First-principles data

crystal, symmetry, system, theory, remark, activation barrier E_a for H₂(ads) dissociation calculated with the r2SCAN functional [eV], r2SCAN saddle-point energy for H₂ dissociation [eV]
Tb3Pd3Ga8, Immm, (001) surface, DFT (r2SCAN), "on (001), nearest to Ga and Tb", 0.18, -0.01